Computed values

DFT-PBE gives the (001) face of InYN2 (space group I4_1/amd) (4.6 Å film) a theoretical bandgap energy of 0.00 eV.
DFT-PBEsol predicts that the (11-20) face of Ga2NP (space group P3m1) (3.5 Å film) has a VBM depth below vacuum of 5.50 eV.
As measured, ZnO (phase not stated) has an electron affinity of 4.1 eV (from conduction band level). HSE06@PBE gives the (001) face of rock-salt ZnO (space group Fm-3m) (10.8 Å film) an electron affinity (EA) of 4.22 eV.
Experiment gives TiCoO3 (R-3) a = 5.044, c = 13.961 Å (ilmenite) and a density of 5 g/cm³. DFT-PBE gives TiCoO3 (space group R-3) a lattice constant a of 5.050 Å, a c lattice constant of 14.00 Å, a D_calc of 4.987 g/cm^3, a nearest-neighbor distance averaged over all atoms of 1.915 Å and an average distance from Co to its 6 nearest neighbors of 2.092 Å.